DFT results

At the ωB97M-V//ωB97X-D3(BJ) level, the gas-phase dissociation TiCl3(OEt) → TiCl2(OEt) + Cl (remark: not checked against measurements) shows a bond dissociation energy at 0 K of 3.81 eV.